DFT results

With r²SCAN, we obtain for the Ga_{Sc} defect in scandium trialuminide (space group Pm-3m, no. 221) (remark: not checked against measurements) a formation energy relative to that of Ga's most stable site (extreme Al-rich limit, where a native defect costs no energy) of 0.39 eV, a formation energy relative to that of Ga's most stable site (extreme Sc-rich limit, where a native defect costs no energy) of 3.85 eV and a formation energy relative to that of Ga's most stable site (chemical potentials midway between their two extremes) of 2.12 eV.
With r²SCAN, we obtain for the Ga_{Si} defect in nickel monosilicide (space group Pnma, no. 62) (remark: not checked against measurements) a formation energy relative to that of Ga's most stable site (extreme Ni-rich limit, where a native defect costs no energy) of 0.00 eV, a formation energy relative to that of Ga's most stable site (extreme Si-rich limit, where a native defect costs no energy) of 0.32 eV and a formation energy relative to that of Ga's most stable site (chemical potentials midway between their two extremes) of 0.00 eV.
Calculations on Ga on Ni's site in NiAl (space group Pm-3m) with RPBE (remark: not checked against measurements) yield a formation energy relative to that of Ga's most stable site (extreme Ni-rich limit, where a native defect costs no energy) of 2.16 eV, a formation energy relative to that of Ga's most stable site (extreme Al-rich limit, where a native defect costs no energy) of 0.35 eV and a formation energy relative to that of Ga's most stable site (chemical potentials midway between their two extremes) of 1.26 eV.
With GGA-PBEsol, we obtain for the Ga_{Ti} defect in titanium disilicide (space group Fddd, no. 70) (lattice parameters ordered a < b < c) (remark: not checked against measurements) a formation energy relative to that of Ga's most stable site (extreme Ti-rich limit, where a native defect costs no energy) of 4.22 eV, a formation energy relative to that of Ga's most stable site (extreme Si-rich limit, where a native defect costs no energy) of 0.00 eV and a formation energy relative to that of Ga's most stable site (chemical potentials midway between their two extremes) of 1.57 eV.